DFT results

bare α-quartz SiO2(0001), closed by siloxane bridges, etch step (*O)3SiF + HF(g) + H2O(g) → (*O)2SiF2 + *OH + H2O(g) (HF breaking the Si-O back bond, with H2O as the proton's relay; once the site has reacted with 1 HF), 1.44 nm² cell; r2SCAN+rVV10 (remark: this method missed its lab check on barriers); E$_a$ (from the adsorbed state) 0.59 eV; ΔE‡ measured from the separated reactants -0.33 eV; energy barrier for the back reaction from the adsorbed product complex 0.09 eV
H-covered Ge(111) with one adatom bound to each topmost Ge, etch step (*Ge)GeCl3 → *GeCl + GeCl2(g) (GeCl2 leaving), supercell cross-section 1.25 nm²; RPBE//r2SCAN+rVV10 (remark: r2SCAN+rVV10 missed its lab check on barriers); reaction barrier height 0.95 eV; energy barrier for the back reaction from the adsorbed product complex 0.70 eV; effective activation energy E$_a$,eff (largest rise from any state to any subsequent state, desorption included) 0.95 eV
Si(100) 2×1 with both atoms of every dimer bearing one F, etch step F(g) → F (on the site's own Sn), with none of the surface's bonds parted (the first reaction of F• near the Sn-Si back bond of (*Si)2SnF2; once the site has reacted with 1 F2; Sn in place of the reacting Si atom), 1.18 nm^2 surface supercell; rev-vdW-DF2//r2SCAN+rVV10 (remark: r2SCAN+rVV10 missed its lab check on barriers; a barrierless path may exist; another bond may react more easily; its electronic state is in doubt; semilocal DFT tends to lower or remove radicals' barriers; the etchant has already bound at the start; the saddle may be that of another motion); activation energy from the initial state 0.07 eV; energy of the TS referenced to the separated reactants -3.43 eV
β-Si3N4(0001) with 6.0 NH2 and 6.0 NH per nm², etch step (*N)2(*NH)Hf(NH2) + HF(g) → (*N)2(*NH)HfF + NH3(g) (HF replacing NH2; Hf in place of the reacting Si atom; the site also has a dative bond to *NH), 1.50 nm² cell; rev-vdW-DF2//r2SCAN+rVV10 (remark: r2SCAN+rVV10 missed its lab check on barriers; a higher saddle may lie on the way; the saddle covers only a later part of the step; the saddle may be that of another motion); activation energy relative to the start of the reaction path 0.25 eV; ΔE‡ measured from the separated reactants -1.54 eV; effective activation energy E$_a$,eff (largest rise from any state to any subsequent state, desorption included) 0.45 eV